DFT results

Al1 Co3 Ge4 Y2 [No. 115]
functional: PBEsol
a: 3.989 angstrom
c lattice constant: 9.986 angstrom

Bi1 Cu1 Zn1 [No. 63]
functional: r²SCAN+D3(BJ)
a: 3.204 angstrom
b-axis lattice constant: 19.11 angstrom
c lattice constant: 3.887 angstrom
calculated density: 9.428 g/cm^3
mean nearest-neighbor separation: 2.635 angstrom
mean interlayer distance: 9.556 angstrom

Fe1 Pt4 [No. 166], Al_Fe, 1 in 7
functional: PBEsol
a: 2.738 angstrom
c lattice constant: 33.46 angstrom
average distance from the dopant site to its 12 nearest neighbors: 2.699 angstrom
relative change in volume per atom: 0.210 %

S2 Sb2 Se1 [No. 160], O_Se, 1 in 7
functional: r²SCAN+D3(BJ)
a: 3.924 angstrom
c lattice constant: 28.48 angstrom
average distance from the dopant site to its 3 nearest neighbors: 2.173 angstrom
relative change in volume per atom: 0.981 %